Computed values

AgCuSnY<sub>2</sub> in #6 | DFT (PBEsol) (remark: doubtful: the cell and its end members may not have kept one structure) | energy of mixing from Y2Cu2Sn and Y2Ag2Sn in the Cmmm structure 13.40 meV/atom